Calculated properties

RPBE//rev-vdW-DF2 run on CCHCHCHCCCH2CO adsorbed on Rh(211) (remark: the same calculation in rev-vdW-DF2 missed its lab check) finished: formation energy (against CH4(g), H2O(g) and H2(g)) = 10.78 eV
r2SCAN+rVV10//rev-vdW-DF2 run on CH3C(CH2)CH2 adsorbed on Si-terminated Mo3Si(110) (remark: the same calculation in rev-vdW-DF2 missed its lab check) finished: formation energy (against CH4(g) and H2(g)) = 3.16 eV
r²SCAN run on an O vacancy near the interface of HfO2/SiO2 on Si(001), 0.1 Å into the amorphous HfO2 from interface 2, the first interface of SiO2 with HfO2, at a site bonded to 2 Hf + 1 Si, Fermi level at the VBM of Si, against O2 molecules (remark: one site in one model; not converged with the cell's size; not checked against measurements) finished: formation energy (charge -1) = 6.89 eV
optB88-vdW//rev-vdW-DF2 run on RuCl(CO)2 on Ru(0001) (remark: the same calculation in rev-vdW-DF2 missed its lab check) finished: formation energy (against Ru(s), CH4(g), H2O(g), HCl(g) and H2(g)) = 1.33 eV
HISS run on V_O near the a-HfO2/1L-WS2 interface, site with bonds to 3 Hf in the amorphous HfO2 layer, 4.2 Å from interface 1, EF at the top of the monolayer WS2 valence band, with respect to O2 molecules (remark: one site in one model; not checked against measurements) finished: formation energy (charge +1) = 3.95 eV, formation energy (charge 0) = 6.40 eV
optB88-vdW//rev-vdW-DF2 run on Mo(PF3)5 on Si-terminated tetragonal MoSi2(112) with 15.7 preadsorbed Si atoms/nm², lateral cell area: 1.65 nm² (remark: the same calculation in rev-vdW-DF2 missed its lab check on clean surfaces; the surface itself rearranges; the layer rearranges into a lower form than its reference; the search may have missed a lower arrangement of the layer; the layer is metastable) finished: formation energy (against Mo(s), HF(g), PH3(g) and H2(g)) = -12.64 eV, change in adsorption energy from the clean surface (positive if weaker) = -1.19 eV
optB88-vdW//rev-vdW-DF2 run on CCCHCC adsorbate on the Al/Co-terminated CoAl(110) facet (remark: the same calculation in rev-vdW-DF2 missed its lab check) finished: formation energy (against CH4(g) and H2(g)) = 7.05 eV
HISS run on nitrogen substituting for oxygen in amorphous gallium zinc oxide with Ga:Zn = 1:1, O site, pre-defect bonds 1.84/1.89 Å to Ga and 1.91 Å to Zn, EF = EC, vs. ½N2 and ½O2 (remark: a learned potential made the glass; not checked against measurements, and a related check on crystals missed; a single hole may be bound too weakly; one site in one model) finished: formation energy (charge 0) = 4.34 eV
r2SCAN+rVV10//rev-vdW-DF2 run on SiBrCl2 on Si-terminated tetragonal WSi2(112) (remark: the same calculation in rev-vdW-DF2 missed its lab check; some starts fell apart, so it may be short-lived) finished: formation energy (against HCl(g), SiH4(g), HBr(g) and H2(g)) = -3.74 eV
RPBE//rev-vdW-DF2 run on CH3CH(CH3)C(CH3)CH3 on CsCl-type RuSi(110) terminated by both Ru and Si (remark: the same calculation in rev-vdW-DF2 missed its lab check) finished: formation energy (against CH4(g) and H2(g)) = 5.70 eV
r2SCAN+rVV10//rev-vdW-DF2 run on SiCl2CH3(ads) on Si-terminated TiSi2(111), C54 phase (remark: the same calculation in rev-vdW-DF2 missed its lab check) finished: formation energy (against CH4(g), SiH4(g), HCl(g) and H2(g)) = -2.17 eV
r²SCAN run on interstitial O near the interface of amorphous HfO2 on amorphous SiO2, 1.8 Å into the amorphous HfO2 from interface 2, bonded to 4 Hf at charge +2, bonded to 2 Hf + 1 Si at charge -2, Fermi level at the VBM of amorphous HfO2, against O2 molecules (remark: one site in one model; includes a wider rearrangement of the stack; the defect moves or rebonds away from this site; not converged with the cell's size; its depth differs with its charge; not checked against measurements) finished: formation energy (charge -2) = 2.13 eV
rev-vdW-DF2 run on SiIN(C(CH3)(NCH(CH3)2))(CH(CH3)2)/NiSi(111) (Ni/Si-terminated) (remark: this method missed its lab check; the surface itself rearranges) finished: formation energy (against CH4(g), NH3(g), SiH4(g), HI(g) and H2(g)) = 3.43 eV
RPBE//rev-vdW-DF2 run on NCCN adsorbed on Ir(111) (remark: the same calculation in rev-vdW-DF2 missed its lab check) finished: formation energy (against NH3(g), CH4(g) and H2(g)) = 6.18 eV
rev-vdW-DF2 run on SiC/RuAl(100) (Al-terminated) (remark: this method missed its lab check) finished: formation energy (against CH4(g), SiH4(g) and H2(g)) = 2.24 eV
HSE run on O-site N dopant in a-InGaZnO4, O site originally coordinated by Zn (1.91 Å) and three In (2.09, 2.18, 2.27 Å), EF at the CBM, referenced to ½N2 and ½O2 (remark: a learned potential made the glass; not checked against measurements, and a related check on crystals missed; one site in one model) finished: formation energy (charge +1) = 6.62 eV, formation energy (charge -1) = 3.64 eV
HISS run on N on O's site in amorphous In-Zn oxide (In:Zn = 5:1), at an O site originally bonded to In at 2.04 Å, In at 2.07 Å, In at 2.11 Å, Fermi level at the conduction band minimum, against ½N2 and ½O2 (remark: a learned potential made the glass; not checked against measurements, and a related check on crystals missed; a single hole may be bound too weakly; one site in one model) finished: formation energy (charge 0) = 4.79 eV
r²SCAN run on nitrogen substituting for oxygen in amorphous indium gallium zinc oxide (In:Ga:Zn = 2:1:1), Fermi level at the conduction band edge, reference states ½N2 and ½O2, oxygen site with original nearest neighbors Ga (1.87 Å) and In (2.05, 2.14 Å) (remark: a learned potential made the glass; not checked against measurements, and a related check on crystals missed; one site in one model) finished: formation energy (charge -1) = 4.36 eV
RPBE//rev-vdW-DF2 run on CCCHO on Mo(111) (remark: the same calculation in rev-vdW-DF2 missed its lab check) finished: formation energy (against CH4(g), H2O(g) and H2(g)) = 3.63 eV
rev-vdW-DF2 run on SiClOC(CH3)(CHC(CH3)(O)) adsorbate on the Si-terminated IrSi(011) slab (bulk lattice constants b < a < c) (remark: this method missed its lab check) finished: formation energy (against CH4(g), H2O(g), SiH4(g), HCl(g) and H2(g)) = 0.80 eV
r2SCAN+rVV10//rev-vdW-DF2 run on Co(tmeda) adsorbed on Co(0001), tmeda: tetramethylethylenediamine (remark: the same calculation in rev-vdW-DF2 missed its lab check) finished: formation energy (against Co(s), CH4(g), NH3(g) and H2(g)) = 4.80 eV
HISS run on interstitial O in amorphous In-Ga-Zn oxide (In:Ga:Zn = 5:1:3), at a site where it rests at charge 0 as a peroxide ion, with O bonded to Ga at 2.03 Å, Zn at 2.14 Å, In at 2.37 Å, and O bonded to Zn at 2.13 Å, Zn at 2.21 Å, In at 2.31 Å, Fermi level at the conduction band minimum, against ½O2 (remark: a learned potential made the glass; not checked against measurements, and a related check on crystals missed; a single hole may be bound too weakly; one site in one model) finished: formation energy (charge -1) = -0.15 eV
DD-PBE0 run on a-In-Ga-Zn-O (In:Ga:Zn = 10:1:1) containing an O_i defect, at a site where it rests at charge 0 as a peroxide ion, with O bonded to In at 2.28 Å, In at 2.28 Å, and O bonded to Ga at 1.92 Å, In at 2.23 Å, In at 2.60 Å, Fermi level at the conduction band minimum, against ½O2 (remark: a learned potential made the glass; not checked against measurements, and a related check on crystals missed; one site in one model) finished: formation energy (charge 0) = 1.00 eV
rev-vdW-DF2 run on CH3CHCHC/Al3Ti(110) (Al-terminated) (remark: this method missed its lab check) finished: formation energy (against CH4(g) and H2(g)) = 3.85 eV